Computed values

| Formula | System | Method | Remark | Energy of the initial state with respect to a lone neutral passivated site and a free H2O molecule [eV] |
|---|---|---|---|---|
| a Ga dangling bond (backed by three N) near the interface of Al2O3 on Al0.25Ga0.75N(0001) | 0.9 Å into the Al0.25Ga0.75N from interface 1, the Ga face, (0001), of Al0.25Ga0.75N against Al2O3, total charge 0, reaction: among the atoms of Ga-F + H2O, a step that breaks Ga-F, O-Al, Al-F and O-H and forms O-H, Al-O and Al-F | r2SCAN | one path at one site in one model; the reactants have a lower arrangement; not checked against measurements | 0.40 |
| unsaturated bond on a Si atom bonded to three other Si atoms, close to the interface of Al2O3 on Si(001) | 0.5 Å into the Si from interface 2, the lower (001) face of Si against Al2O3, total charge 0, reaction: among the atoms of Si-Cl + H2O, a step that breaks Si-Cl, Al-O and O-H and forms Si-O, Al-Cl and O-H | r2SCAN | one path at one site in one model; not checked against measurements | 0.14 |
| SiO2 on Si0.5Ge0.5(001) strained to Si | Si dangling bond (backed by two Si and one Ge, a centre of the Pb family) near the interface, 0.9 Å into the Si0.5Ge0.5 from interface 1, total charge 0, reaction: Si-F + H2O → Si-OH + HF | r2SCAN+rVV10 | one path at one site in one model; the reactants have a lower arrangement; not checked against measurements | -0.26 |